Simulation summary

crystal & symmetry & case & experimental value & theory & result \\
\hline
As1 Bi1 Fe2 V2 & P-4m2 & - & - & r2SCAN meta-GGA & V/N 15.3 A^3/atom \\
WPCl & - & neutral W-on-P antisite in a sheet, 36-atom cell, from the pure elements & - & GGA-PBEsol & formation energy 3.17 eV \\
S3 Se2 Ta2 Te3 W2 & P3m1 & - & - & rVV10 & electronic density of states near the Fermi level (within about 0.4 eV) 0.495 states/eV per atom \\
ordered InP0.5Sb0.5(11-20) slab & P3m1 & thickness t = 6.6 Å & - & GGA-PBEsol & average nearest-neighbor distance 2.601 angstrom; vertical distance between the film's topmost and bottommost nuclei 5.177 angstrom; min. internuclear distance 2.505 angstrom \\
zinc-blende AlAs & F-43m & - & band gap 2.23 eV & HSE06 hybrid DFT & computed E_gap 2.12 eV \\
Ge2 N2 O1 & Cmc21 & - & - & WC & m_e* 0.32 m₀ \\
Al3 As2 In3 P3 Sb1 & P31m & - & - & DFT-LDA & directional harmonic mean hole mass ⟨1/m_h*⟩⁻¹ 0.163 m₀; E_mix (ref. InAlPAs and InAlPSb, both P3m1) 0.805 meV atom⁻¹ \\
Al1 As3 Ga1 In1(11-20) slab & P3m1 & thickness t = 4.1 Å & - & GGA-PBEsol & surface energy per unit area 0.54 J m⁻² \\